Computed values

pristine Ir(111), ordered monolayer of the carboxylic acid C12H22O2 (R-COOH → RCOO* + ½ H2, R = undec-10-enyl) | BEEF-vdW on rev-vdW-DF2 geometries (remark: this kind of calculation missed its lab check) | packing density with the lowest energy per molecule (out of 3.93, 4.49 and 5.24) 3.93 molecules/nm²
pristine Ag(111), ordered monolayer of the alkyne C6H10 (R-C≡CH → RCC* + ½ H2, R = butyl) | r2SCAN+rVV10 on rev-vdW-DF2 geometries (remark: this kind of calculation missed its lab check) | packing density with the lowest energy per molecule (out of 3.97, 4.63 and 5.56) 3.97 molecules/nm²
bare RuAl(110), ordered monolayer of the carboxylic acid C7HF5O2 (R-COOH → RCOO* + ½ H2, R = pentafluorophenyl) | r2SCAN+rVV10 on rev-vdW-DF2 geometries (remark: this kind of calculation missed its lab check; r2SCAN+rVV10's magnetism here may be an artefact) | packing density with the lowest energy per molecule (out of 2.66, 3.19 and 3.99) 3.99 molecules/nm²
pristine Ni(111), ordered monolayer of the thiol C6H6S (R-SH → RS* + ½ H2, R = phenyl) | rev-vdW-DF2 (remark: this kind of calculation missed its lab check; at one density or more, a ring has leant over, and binds through its carbons) | packing density with the lowest energy per molecule (out of 3.21, 3.85 and 4.81) 3.21 molecules/nm²